First-principles data

We ran AMSET without the carriers' screening of phonons (r2SCAN's bands fitted to HSE06's, with spin-orbit coupling) on ordered Cd0.5Zn0.5Sb (P2_1/c) and found that its μp at 600 K from AMSET is 168 cm²/(V s), its peak thermoelectric power factor (PF) for holes calculated with AMSET at 600 K is 30.5 μW/(cm K²), its thermoelectric power from AMSET for 10¹⁹ holes/cm³ at 600 K is 290 uV/K, its maximum p-type thermoelectric figure of merit at 600 K (assumed κL) is 0.99, its hole drift mobility along the second-best axis at T = 600 K from AMSET is 185 cm²/(V s) and its polar optical phonon scattering rate of holes in the pure crystal at 600 K is 35.3 per ps.
We ran Boltzmann equation in r2SCAN on copper mercury gallium sulfide (CuHg2GaS4) (I-4) and found that its fractional contribution of intermode tunnelling to κph at room temperature from the phonon Boltzmann equation in r2SCAN is 11.10 %, its highest-to-lowest directional ratio of lattice thermal conductivity κl at room temperature obtained by solving the BTE with r2SCAN force constants is 1.02, its smallest eigenvalue of the κL tensor at room temperature (r2SCAN-BTE) is 0.91 W/(m K), its mean relative spectral width of the phonon modes at room temperature from Boltzmann transport theory at the r²SCAN level is 3.70 %, its lattice thermal conductivity (κxx + κyy + κzz)/3 at room temperature (r2SCAN, BTE) is 0.92 W/(m K) and its average lattice thermal conductivity at room temperature for a grain size of 20 nm (r2SCAN) is 0.48 W/(m K).
We ran vdW-DF3-opt2 on GeS4SbTa2 (P-3m1) and found that its volume is 20.1 Å³ per atom.
When Cd3GeLi2Se3Te3 (P1) (bands: hse06, direction: fastest, kelvin: 300, field: 100, length: 50) is calculated with ensemble Monte Carlo (on r2SCAN's valleys corrected by HSE06), the electron mobility parallel to the electric field (Monte Carlo) is 190 cm²/(V s).
We ran phonons at Γ and the response to a field (r2SCAN+U) on Mg2Ni3O8 (C2/m) and found that its static dielectric constant εs (AMSET input) is 11.6 and its effective PO phonon energy ħω_PO is 63 meV.
When magnesium oxide (MgO) is calculated with r2SCAN, quasi-harmonic to first order, the direction-averaged linear expansion coefficient αL(300 K) computed with the r2SCAN functional is 10.7 ppm/°C, the r²SCAN mean coefficient of linear thermal expansion (CLTE) between 300 and 1000 K is 13.0 ppm/°C, the mode-averaged Grüneisen parameter at room temperature calculated with the r²SCAN functional is 1.58 and the r2SCAN thermal pressure coefficient at room temperature is 5.16 MPa/K. When it is measured, the linear thermal expansion coefficient is 13.5 10⁻⁶/K (approximate) and the Grüneisen parameter is 1.55.
When iron vanadium fluoride (Fe2VF6) (P4_2/mnm) (temperature: 300, grain: 50) is calculated with Boltzmann equation in r2SCAN+U (remark: without scattering by spins), the κl,avg (300 K, phonon BTE, r2SCAN+U) is 8.92 W/(m K), the r2SCAN+U BTE phonon thermal conductivity κph in the direction of poorest heat conduction at room temperature is 7.78 W/(m K), the κL,max/κL,min at room temperature from the r²SCAN+U phonon BTE is 1.44 and the orientationally averaged lattice contribution to the thermal conductivity for a crystallite size of 50 nm at room temperature (DFT+U, r2SCAN functional) is 5.7 W/(m K).
When a (101) slab of Ca-Cu-Ga compound CaCu2Ga (Pnma) is calculated with r²SCAN, the surface energy γ is 0.94 J/m².